tetragonal KIn4 (I4/mmm) by r²SCAN → intrinsic resistivity at 300 K 20.2 μΩ cm
orthorhombic Ge2Se (Cmcm), at 2 GPa by r2SCAN+rVV10 → average DOS within approximately ±0.2 eV of the Fermi level 0.039 states/eV per atom